Simulation summary

oxygen interstitial near the interface between orthorhombic Hf0.5Zr0.5O2(100) and amorphous SiO2, 0.8 Å inward from interface 2 in amorphous SiO2, bonded to 1 O + 1 Si at q = +2 and to 1 Hf + 2 Si at q = -2 | HSE06 (remark: one site in one model; a metastable level; not converged with the cell's size; this method missed its lab check) | position of the -1/-2 level above the valence-band top of orthorhombic Hf0.5Zr0.5O2: 2.24 eV | (-1/-2) defect level below EC of o-Hf0.5Zr0.5O2: 3.33 eV | (-1/-2) charge transition level above the VBM of amorphous SiO2: 2.71 eV | thermodynamic transition level (-1/-2), energy below the conduction band minimum of amorphous SiO2: 4.76 eV
interface-adjacent O vacancy for o-Hf0.5Zr0.5O2(100) on a-Al2O3, distance to interface 2 = 0.1 Å, in a-Al2O3, nearest neighbors 2 × Al, 1 × Hf, 1 × Zr | r2SCAN (remark: one site in one model; a metastable level in HSE06; the same calculation in HSE06 missed its lab check) | position of the +1/0 level above the valence-band top of orthorhombic Hf0.5Zr0.5O2: 3.38 eV